Computed values

Calculations on Nb4C2SCl2 [R3m] (wavelength: 1240, thickness: 10) with r2SCAN+rVV10 yield a yellowness b* of 27, a chroma C* of 29, a share of sunlight that a flat surface absorbs of 43 %, a share of daylight that a film 10 nm thick passes of 35 % and a width of the hyperbolic range of photon energy of 0.50 eV.